DFT results

1. Te5Se3O16 (Pm): SCAN+rVV10 energy of formation -1.03 eV per atom
2. Ag₂SnSeTe₂ (Cmc2₁): PET-MAD-S 1.6 (machine-learned potential) energy of formation -0.19 eV per atom
3. CsRbAuP (Ama2): AM05 (remark: doubtful: it includes the strain energy of another functional's geometry) energy of formation -0.41 eV per atom
4. Mg₆CdZn (I4/mmm): LAK energy of formation 0.01 eV per atom